Simulation summary

Compound & Symmetry & System & Method & Remark & Surface energy [J/m2] \\
\hline
GaAlP₂ & #156 & (112̄0) surface, 7.6 Å thick layer & PBE+D3(BJ) & doubtful: it includes the strain energy of another functional's geometry & 1.00 \\
LaIrP & I41md & (110) surface, 8.7 Å film & DFT-PBEsol & - & 1.23 \\